Q: What does HSE06 give for an O vacancy holding two H in amorphous Ga-Zn oxide (Ga:Zn = 1:5) (mean over sites) (remark: a learned potential made the glass; not checked against measurements; the RPA puts such levels lower in energy)?
A: The E_c − ε(0/2+) is -0.03 eV and the CTL (+2/0) depth from the CBM, including any downhill hop at each charge is -0.01 eV.

Q: What does HSE06 give for a vacancy of N in wurtzite AlN (P63mc) (charge -2, spin 1/2, about Cs symmetry, nucleus: Al with 3 N at 1.93 to 1.96 Å, 2.74 Å from the atom with the most spin)?
A: The ²⁷Al quadrupolar coupling constant is -9.30 MHz, the η is 0.26, the ∫(ρ↑ − ρ↓) dV over the atom's Voronoi cell is 0.071 electrons, the atomic s spin population ρ_s (PAW sphere) is 0.004 electrons, the p-orbital spin population in the atom's PAW sphere is 0.008 electrons and the integrated d spin density inside the atomic PAW sphere is 0.004 electrons.

Q: What does r2SCAN+rVV10//rev-vdW-DF2 give for the reaction Al(CH3)3* → Al(CH3)2* + CH3* on Al/Sc-terminated Al3Sc(111) precovered with 8.6 Cl per nm² (1.16 nm² cell) (remark: the same calculation in rev-vdW-DF2 missed its lab check on clean surfaces' barriers; it binds differently on the clean surface)?
A: The change in apparent activation energy relative to the clean surface, both measured from the gas phase is 1.48 eV.

Q: What does r2SCAN+rVV10 give for Co 6-atom cluster supported on TiN(111) with a complete F layer occupying the next layer of N sites (lowest form found, unreacted with the surface) (remark: this method missed its lab check; a larger cell may hold a lower, longer shape; rests on an intact structure that is metastable against reacting with the surface; an idealized termination)?
A: The E_b/n relative to isolated adatoms (positive = attractive) is 1.62 eV, the detachment energy of one atom to an isolated adatom is 3.08 eV, the E_b/n relative to isolated gas-phase atoms (positive = bound) is 2.56 eV, the fragmentation energy, N → 4 + 2 atoms, both fragments adsorbed is 4.50 eV and the fragmentation energy, N → 3 + 3 atoms, both fragments adsorbed is 4.96 eV.

Q: What does RPBE//rev-vdW-DF2 give for orthorhombic W3O8 (Pbam) (remark: not checked against measurements)?
A: The harmonic-phonon reaction enthalpy for formation from solid W and O2 gas (298 K, 1 bar) is -1.924 eV atom⁻¹.

Q: What does r2SCAN ΔSCF on r2SCAN+rVV10 geometries give for a C atom (bonded to 3 F and C; C-F 1.34 to 1.35 Å, C-C 1.51 Å) of intact adsorbed hexafluoroacetylacetone (enol) on bare Rh(111) surface (coverage 1.01 per nm²) (remark: its lab check passed, but had no case like this)?
A: The C 1s core-level binding energy relative to E_F (calibrated against one experimental peak) is 291.60 eV.

Q: What does r2SCAN+rVV10 with PBEsol's Born charges and ε∞ give for Mg-doped anatase TiO2 with 1 Mg substituting for Ti and 1 oxygen vacancy per 16 formula units (lowest arrangement found, stress-free, space group Pm, the ideal anatase cell's axes a ≤ b, single domain at 0 K and fixed strain) (remark: this method missed its lab check; the cell is polar, so this may be a frozen ferroelectric's response)?
A: The mean static relative permittivity is 43.3, the static dielectric constant ε_0 in the a direction is 51.8, the total (electronic + ionic) dielectric constant along b is 54.5 and the static permittivity ε_c is 23.5.

Q: What does r2SCAN+rVV10 + harmonic transition-state theory on rescaled r2SCAN geometries and vibrations give for interstitial oxygen diffusion in tetragonal Al3Ti (I4/mmm) (in the slowest direction, nearly isotropic) (remark: not checked against measurements)?
A: The log₁₀[D(100 °C)/(m² s⁻¹)] is -11.9, the log₁₀[D(400 °C)/(m² s⁻¹)] is -9.3, the log₁₀[D(800 °C)/(m² s⁻¹)] is -8.4, the apparent activation energy of the diffusion coefficient at 400 °C is 0.37 eV and the log₁₀[D₀/(m² s⁻¹)] at 400 °C is -6.5.

Task: estimate the PBEsol + defect scattering theory result for W on Pt's site in PtSi (Pnma) (remark: not checked against measurements; the crystal distorts easily, so it may depend on the cell).
Answer: isotropic average of the dilute-limit defect resistivity per at.% 37.4 μΩ cm per at.%, dilute-limit defect resistivity per at.% for current along a 30.3 μΩ cm per at.%, b-axis residual resistivity per atomic percent in the dilute limit 42.2 μΩ cm per at.% and c-axis residual resistivity per atomic percent in the dilute limit 39.7 μΩ cm per at.%

Task: estimate the r2SCAN on HSE06 geometries result for a pair made of carbon substituting for oxygen and carbon substituting for oxygen in alpha-quartz SiO2 (P3221) (charge -1, spin 1/2, about C1 symmetry, nucleus: Si with 3 O at 1.63 to 1.66 Å and 1 C at 1.81 Å, 1.81 Å from the atom with the most spin) (remark: the isotropic part lacks core polarization).
Answer: Si-29 contact hyperfine constant 13.3 MHz and anisotropic ²⁹Si hyperfine constant b (A∥ = a + 2b) -4.71 MHz

Q: What does rev-vdW-DF2 give for the surface reaction BF(ads) → B(ads) + F(ads) on Ru(0001) (remark: this method missed its lab check)?
A: The activation energy from the adsorbed reactant is 1.99 eV.

Q: What does CCSD(T)//ωB97X-D3(BJ) give for the gas-phase dissociative ionization e⁻ + iPrCpH → C5H5⁺ (SMILES [C]1=CC=CC1) + iPr + 2 e⁻ (parent molecule: 1-isopropylcyclopentadiene) (remark: a ground state's spin is unsure)?
A: The thermochemical threshold at 0 K is 12.79 eV.

Q: What does r2SCAN+rVV10 give for a 4-atom Bi cluster on monolayer MoS2 (lowest flat-lying form) (remark: the flat form isn't level)?
A: The shortest intracluster Bi–Bi distance is 2.93 Å, the distance to the nearest surface S atom is 3.48 Å, the total Bader charge of the cluster is 0.27 e, the Hirshfeld-partitioned net spin moment on the supported cluster is 0.1 μB and the metal–support adhesion energy of the whole cluster, with the free cluster held in its adsorbed shape (positive if bound) is 0.83 eV.

Q: What does r2SCAN+rVV10 give for the reaction [C2H5O]* + HfCp(NMe2)3 → NMe2* + [C2H5O]Hf(C5H5)(NMe2)2 (HfCp(NMe2)3 = (cyclopentadienyl)tris(dimethylamido)hafnium) at a full inhibitor layer of ethanol (bound by EtOH + OH* → C2H5O* + H2O; 5.9 per nm²), less one molecule per cell, on amorphous HfO2 with 6.7 OH per nm² (1.19 nm² cell) (remark: not checked against measurements; one patch of a glass that a learned potential made; other bonds change too; the separated products may be too high)?
A: The ΔE_r for non-interacting reactants going to non-interacting products is 0.26 eV.

Task: estimate the LDA result for Pca2_1 ZrO2:Nb with 12.5% Nb and 3.12% charge-compensating vacancies, both on the cation sublattice (stress-free, one quasi-random Zr27Nb4O64 cell, single domain, axis 1 the long one and 3 along the polarization as counted from fluorite) (remark: not checked against measurements).
Answer: elastic constant C11 367 GPa, elastic constant C22 356 GPa, elastic constant C33 340 GPa, elastic constant C23 121 GPa, elastic constant C13 113 GPa and elastic constant C12 150 GPa

Q: What does r2SCAN+rVV10 give for the reaction OctSH → C8H17S* + H* (by S-H scission; OctSH = 1-octanethiol) on pristine Cu(111) (1.48 nm² cell) (remark: not checked against measurements)?
A: The energy change from isolated reactants to adsorbed products, surface annealed is -2.40 eV.

Q: What does PBEsol give for Al_6 cluster adsorbed on Ti(0001) (lowest flat-lying form) (remark: the program warned about an electronic state; the slab's magnetism may be an artefact)?
A: The shortest intracluster Al–Al distance is 2.68 Å, the distance to the nearest surface Ti atom is 2.70 Å, the Hirshfeld-partitioned net spin moment on the supported cluster is 0.0 μB and the metal–support adhesion energy of the whole cluster, with the free cluster held in its adsorbed shape (positive if bound) is 13.59 eV.

Q: What does HSE06 on r2SCAN geometries give for a Ga atom (neighbours O at 1.80, 1.84 and 1.91 Å; H at 1.59 Å; nearest metal Ga at 3.02 Å; 1.59 Å from the defect) at an O vacancy holding one H (charge -1; as H on metal; the missing O was bonded to 2 Ga and 2 Zn; nearest metals Zn at 1.3 Å, Zn at 1.6 Å, Ga at 2.3 Å, In at 2.8 Å and Ga at 3.2 Å) in a-InGaZnO4 obtained at a quenching rate of 3 K ps⁻¹ (remark: such values missed their lab check; a learned potential made the glass; it may ionize in a larger cell; metals trap two of the electrons, and in HSE06 such forms are almost never as stable as charge +1)?
A: The nuclear quadrupole coupling constant C_Q of ⁷¹Ga is 20.9 MHz and the quadrupole asymmetry parameter η is 0.49.

Q: What does r2SCAN+rVV10 give for the reaction HfCl4 → HfCl3* + Cl* at a full inhibitor layer of (dimethylamino)dimethyl(octyl)silane (bound by SiMe2(nOct)(NMe2) → SiC11H26N* + CH3*; 1.3 per nm²), less one molecule per cell, on bare W(110) (1.48 nm² cell) (remark: not checked against measurements)?
A: The TS energy relative to separated reactants is -2.54 eV, the activation barrier relative to the adsorbed state is 0.06 eV, the ΔE_TS = E_TS(with inhibitor) − E_TS(without inhibitor), best site on each surface is 0.48 eV and the reaction energy to the adsorbed products, relative to the separated reactants is -2.87 eV.

Task: estimate the HSE06 (relaxed in HSE06) result for O interstitial in amorphous In-Zn-O (In:Zn = 2:1) (at a site where it rests at charge 0 as a peroxide ion, with O bonded to In at 2.26 Å, In at 2.31 Å, In at 2.34 Å, and O bonded to In at 2.22 Å, In at 2.33 Å, Zn at 2.47 Å) (remark: a learned potential made the glass; not checked against measurements, and a related check on crystals missed; the RPA puts such levels lower in energy; one site in one model).
Answer: E_c − ε(2-/0) 0.67 eV

Q: What does r2SCAN+rVV10 give for polar o-Hf0.5Zr0.5O2 co-doped with cation-site Ga (6.25%) and anion-site F (3.12%) (stress-free, one quasi-random Hf15Zr15Ga2O62F2 cell, uniform polarization reversal through the tetragonal structure) (remark: not checked against measurements; the tetragonal structure is distorted)?
A: The polarization reversal barrier is 50.9 meV per formula unit, the end-point energy difference of the switching path (final minus initial) at fixed dopant arrangement is 23.7 meV per formula unit and the c-axis spontaneous polarization, half the polarization change on switching is 46.1 μC cm⁻².

Task: estimate the RPBE//rev-vdW-DF2 result for the reaction 3 Mo(C6H6)2(g) + SiH4(g) → Mo3Si(s) + 6 C6H6(g) + 2 H2(g) (remark: this method missed its lab check, putting depositions too far uphill).
Answer: electronic contribution to the reaction energy -6.81 eV, free energy change of the reaction at 200 °C, 1 bar of each gas -9.62 eV, free energy change of the reaction at 300 °C, 1 bar of each gas -10.20 eV and free energy change of the reaction at 400 °C, 1 bar of each gas -10.78 eV

Task: estimate the r2SCAN ΔSCF on r2SCAN+rVV10 geometries result for an O atom (in CO; bonded to C) of reacted CO (inserted into a surface Si-Si bond) on Si(100)-(2×1), with one OH and one H on each dimer, and every OH on the same side of the row (coverage 0.85 per nm²) (remark: other products may be lower; less sure, as electrons probably drifted into a level that the hole pulls down).
Answer: O 1s XPS binding energy referred to the vacuum level of the surface before adsorption and calibrated to a single measured peak 535.34 eV

Task: estimate the rev-vdW-DF2 result for the reaction SiI2OCH3* → SiIOCH3* + I* on Si-terminated TaSi2(10-12) (remark: not checked against measurements; a pose with a barely broken bond is lower; the surface itself rearranges).
Answer: reaction energy E_rxn, non-interacting separate adsorbates -0.40 eV

Task: estimate the HSE06 on r2SCAN geometries result for an In atom (bonded to 6 O; 3.25 Å from the defect) at interstitial H (charge -1; as H on metal; nearest metals Zn at 1.6 Å, In at 1.9 Å, In at 2.4 Å, In at 3.1 Å and In at 3.2 Å) in amorphous phase of In-Ga-Zn-O with 4:2:3 cation stoichiometry (remark: such values missed their lab check, which had only other elements; a learned potential made the glass; usually not the lowest form at this charge; includes a lasting rearrangement of the glass).
Answer: C_Q(¹¹⁵In) -79 MHz

Task: estimate the ωB97M-V/SMD//B3LYP-D4 with 12 explicit outer waters result for ligand exchange between [SiO(OH)3]⁻ and C3H4O4 yielding [Si(C3H2O4)(OH)3]⁻ and H2O in aqueous solution (ligand, in any protonation state: malonate) (remark: not checked against measurements, and ωB97M-V/SMD's mean absolute error on binding constants is 1.8 log units).
Answer: logarithmic equilibrium constant log K at 25 °C 2.6 and standard molar Gibbs energy of reaction at 25 °C -15.0 kJ/mol

Q: What does LAK on r2SCAN geometries give for an O atom (bonded to 1 In and 3 Zn; 3.73 Å from the defect) at interstitial H (charge -1; as H on metal; nearest metals Zn at 1.6 Å, Zn at 1.9 Å, In at 2.9 Å, Zn at 3.0 Å and Zn at 3.0 Å) in amorphous In-Zn oxide (In:Zn = 1:3) (remark: such values missed their lab check; a learned potential made the glass; usually not the lowest form at this charge)?
A: The C_Q(¹⁷O) is 1.87 MHz.

Task: estimate the r2SCAN+rVV10 result for a free-standing (001) slab of polar orthorhombic (Pca21) Hf0.5Zr0.5O2 with 6 cation layers (polar axis c, Hf and Zr in alternate planes, with 2 × (OH⁻ added on the positive face and H⁺ added on the negative face) per 26 Å² cell, faces named by its polarization as cut) (remark: not checked against measurements; the film left that phase as it relaxed, and what it became depends on the search).
Answer: average bond length d_avg of O coordinated to 2 metal atoms at the surface with negative polarization charge 1.99 Å, Bader charge averaged over O atoms bound to 2 cations on the face with negative polarization charge -1.24 e, average bond length d_avg of O coordinated to 3 metal atoms at the surface with negative polarization charge 2.12 Å, Bader charge averaged over O atoms bound to 3 cations on the face with negative polarization charge -1.32 e, mean metal–OH distance for OH bonded to 2 metal atoms at the negative polar face 2.17 Å and average Bader charge q_B of OH bridging 2 cations on the negatively polarised face -0.68 e

Task: estimate the scalar-relativistic CCSD(T) result for the yttrium–lead neutral-atom pair in isolation (lowest electronic state found, classical scattering by the repulsive part of the potential, by centre-of-mass energy) (remark: not checked against measurements).
Answer: diffusion cross section at 100 eV 5.83 Å², diffusion cross section at 300 eV 3.65 Å², diffusion cross section at 1000 eV 2.07 Å² and diffusion cross section at 3000 eV 1.13 Å²

Q: What does ωB97X-D3(BJ) give for gaseous GeH2F (name: fluorogermyl radical)?
A: The center-to-ligand Ge-H separation is 1.546 Å, the Ge-F internuclear distance is 1.749 Å, the F–Ge–H valence angle is 105 ° and the H–Ge–H angle is 113 °.

Task: estimate the transition-state theory with Eckart tunneling on r2SCAN-D4//ωB97X-D3(BJ) result for the gas-phase ligand exchange SiBr4 + SiH2Cl2 → SiBr3Cl + SiH2BrCl (remark: not checked against measurements).
Answer: common logarithm of the high-pressure limiting rate coefficient in cm³ molecule⁻¹ s⁻¹ at 100 °C -39.8, common logarithm of the high-pressure limiting rate coefficient in cm³ molecule⁻¹ s⁻¹ at 200 °C -34.4, common logarithm of the high-pressure limiting rate coefficient in cm³ molecule⁻¹ s⁻¹ at 300 °C -30.8 and common logarithm of the high-pressure limiting rate coefficient in cm³ molecule⁻¹ s⁻¹ at 400 °C -28.3

Q: What does HSE06 give for Ru on Si's site in zinc-blende SiGe (F-43m) (an ordered alloy, in its lowest form at each charge) (remark: the same atoms are lower as another defect; not checked against measurements)?
A: The formation energy relative to the unstrained crystal at -1.5% hydrostatic volume strain, defect charge 0 is -8 meV, the formation energy relative to the unstrained crystal at +1.5% hydrostatic volume strain, defect charge 0 is 9 meV, the strain-induced change in formation energy of the defect in charge state 0, most favourable orientation, (001) biaxial strain of -2% is -26 meV, the strain-induced change in formation energy of the defect in charge state 0, most favourable orientation, (001) biaxial strain of +2% is 7 meV, the strain-induced shift in formation energy for the lowest-energy defect orientation, uniaxial stress along [110], -1% strain, q = 0 is -5 meV and the strain-induced shift in formation energy for the lowest-energy defect orientation, uniaxial stress along [110], +1% strain, q = 0 is 2 meV.